Calculated properties

Formula, Space group, Case, Functional, Remark, Result
Nb5Ge3B, P6_3/mcm, relaxed using the r2SCAN functional, LAK + Boltzmann transport with a constant mean free path, the same calculation in r2SCAN missed its lab check, Hall carrier concentration n_H at 295 K (from the magnitude of the mean R_H) 19.1 ×10²² cm⁻³; ratio of Hall mobility to mean free path (in nm) at 295 K 0.204 cm²/(V s)
Si2N2O (amorphous), -, "reaction Si-O + HF → Si-F + H-O of one molecule with one Si-O bond, site selected for a low-energy activated complex, Si–O distance 1.63 Å, first shell of 3 O and 1 N for the attacked Si and 2 Si for the leaving O, Si–O–Si = 122°", r2SCAN+rVV10, "barely checked against measurements; a learned potential made the glass; probably about 0.2 eV too low, to judge by coupled cluster on molecules; the attacked bond doesn't fully break", transition-state energy relative to the gas-phase molecule and pristine glass 0.28 eV; activation energy relative to the molecule's lowest-energy state next to the bond 0.89 eV
the aqueous equilibrium C3H7NO2 ⇌ C3H6NO2⁻ + H⁺, -, "ligand, in any protonation state: β-alaninate", ωB97M-V/C-PCM//B3LYP-D4 with no outer waters and a literature proton hydration energy, the same calculation in ωB97M-V/SMD missed its lab check, pKa value at 25 °C 11.3
Ir_2 cluster on monolayer MoSe2, -, "lowest-energy structure found, unreacted with the surface", r2SCAN+rVV10, this method missed its lab check; rests on an intact structure that is metastable against reacting with the surface; the program warned about an electronic state, "E_b/n relative to isolated adatoms (positive = attractive) 0.45 eV; E_detach (one atom to an isolated adatom) 0.90 eV; per-atom energy with the bulk metal as zero 4.24 eV; E_bind per atom, free-atom reference (positive = stable) 3.34 eV"
Pca21-phase ZrO2 doped with 3.12% Al and 3.12% Gd (cation-site basis) and containing 1.56% compensating O vacancies (O-site basis), -, "σ = 0, single SQS configuration, Zr30AlGdO63", r2SCAN+rVV10, not checked against measurements; 4f levels left out, calculated energy band gap (counting any defect levels) 4.0 eV
aqueous Si–N bond cleavage by HF at a Si(NH2)-NH corner site of the Si4(NH)6 cage model of silicon nitride (other corners H-terminated), -, "3 additional explicit H₂O, etchant at 1 mol L⁻¹, alternative pathway (associative) rather than the lowest found", LC-ωPBE-D3(BJ)/SMD//B3LYP-D4, this method missed its lab check; ωB97M-V's Si-N barriers are far below those from measured etch rates, "effective activation Gibbs energy at 25 °C (maximum rise above the lowest preceding minimum, reactants included) 7.2 kJ/mol"
RuCl(CO)2* → Ru(CO)2* + Cl* on Ru(0001), -, -, optB88-vdW//rev-vdW-DF2, this method puts whole depositions too far uphill, reaction energy with each species adsorbed separately -0.36 eV
gas-phase reaction [Al(SH)3]2 → 2 Al(SH)3, -, -, ωB97M(2)//PBE0-D3(BJ), not checked against measurements, ΔH_diss at 298 K 136.9 kJ/mol
alpha-Al2O3, -, "carbon interstitial (C_{i}), charge +3, spin 1/2, about C1 symmetry, nucleus: Al with 6 O at 1.75 to 2.17 Å, 2.43 Å from the atom with the most spin", PBEsol on HSE06 geometries, "a lower, rearranged state exists; the isotropic part lacks core polarization", a_iso(²⁷Al) 21.9 MHz; b(²⁷Al) = (A_∥ − A_iso)/2 1.55 MHz
reaction Mo(CH2CHCH2)Cp(CO)2* → Mo(CH2CHCH2)Cp(CO)* + CO* on Mo(321), -, -, harmonic transition-state theory on RPBE//rev-vdW-DF2, "the barrier may be far too high, as the path may not begin at the reactant's lowest pose", log10 of the forward rate constant in s⁻¹ at 200 °C 2.4; log10 of the forward rate constant in s⁻¹ at 300 °C 4.5; log10 of the forward rate constant in s⁻¹ at 400 °C 5.9; base-10 logarithm of the per-site reverse rate constant in s⁻¹ at 300 °C and unit coverages -6.2; reactive sticking coefficient at 300 °C (log10) 0.0
gas-phase reaction Ir(CH2CHCH2)(CO)3 + HI → IrI(CO)3 + CH3CHCH2, -, -, transition-state theory with Eckart tunneling on r2SCAN-D4//ωB97X-D3(BJ), "the same calculation in ωB97M-V missed its lab check on rates; part of the path wasn't followed, so the barrier may be higher", base-10 logarithm of the limiting high-pressure rate constant k_∞ in cm³ molecule⁻¹ s⁻¹ at 100 °C -15.1; base-10 logarithm of the limiting high-pressure rate constant k_∞ in cm³ molecule⁻¹ s⁻¹ at 200 °C -14.7; base-10 logarithm of the limiting high-pressure rate constant k_∞ in cm³ molecule⁻¹ s⁻¹ at 300 °C -14.5; base-10 logarithm of the limiting high-pressure rate constant k_∞ in cm³ molecule⁻¹ s⁻¹ at 400 °C -14.3
Hf3As2, Pnma, "relaxed using the r2SCAN functional, b the shortest axis and a the longest", HSE06 + Boltzmann transport with a constant mean free path, the same calculation in r2SCAN missed its lab check, "ordinary Hall coefficient R_0 at 295 K in a weak field parallel to a (negative for electron-like carriers) -6.82 ×10⁻¹⁰ m³/C; ordinary R_H at 295 K (H ∥ b, low-field limit, negative if electron-like) -25.2 ×10⁻¹⁰ m³/C; ordinary part of the weak-field Hall coefficient at 295 K for H//c (R_H < 0 if electron-like) -1.70 ×10⁻¹⁰ m³/C; 295 K ordinary Hall coeff. (low field, avg. over directions, − for electrons, + for holes) -11.2 ×10⁻¹⁰ m³/C"
pair of neutral Xe and Cs atoms in vacuum, -, "lowest electronic state found, relative to the separated-atom limit", scalar-relativistic LDA, not checked against measurements, interaction energy ΔE_int at 0.8 Å 815.6 eV; interaction energy ΔE_int at 0.9 Å 531.6 eV; interaction energy ΔE_int at 1 Å 354.4 eV; interaction energy ΔE_int at 1.1 Å 245.2 eV; interaction energy ΔE_int at 1.2 Å 174.4 eV; interaction energy ΔE_int at 1.3 Å 126.4 eV
amorphous Si3N4 with 4.3 NH2 and 4.3 NH per 100 Å² of surface, -, "reaction N-H* + B2H6 → N-B2H5* + H2, supercell area of 1.16 nm²", HSE06-D3(BJ)//r2SCAN+rVV10, r2SCAN+rVV10 missed its lab check on barriers; a higher saddle may lie on the way; its edge-sharing tetrahedra may be unusually reactive; one patch of a glass that a learned potential made; other bonds change too; the saddle may be that of another motion; the slab has a lower form, activation energy E_a referenced to the adsorbed state 2.08 eV; transition-state energy relative to the separated reactants 1.63 eV
PO adsorbed on Co(0001), -, -, RPBE//rev-vdW-DF2, the same calculation in rev-vdW-DF2 missed its lab check, "formation energy E_f with respect to gaseous H2O, PH3 and H2 -0.87 eV"
bare Al(111) surface, -, "Cl atom (in Cl4Mo; bonded to Mo; one of 2 alike) of the adsorbed product of the step MoCl5 → MoCl4* + Cl*, at a coverage of 0.91/nm²", r2SCAN on r2SCAN+rVV10 geometries, the product may have lower forms, "Bader effective charge of chlorine in the ground state -0.65 e; net Bader charge of the core-ionized chlorine atom, core-hole charge included -0.05 e; Bader electrons gained by the adsorbate upon core-hole creation (overestimates the charge transfer) 0.62; CLS_max − CLS_min for Cl 2p3/2 over like atoms (initial state) 0.09 eV"